NiAs-type magnesium sulphide
functional: HISS
remark: doubtful: it includes the strain energy of another functional's geometry
energy difference ΔE with respect to the zincblende phase: 10.00 meV atom⁻¹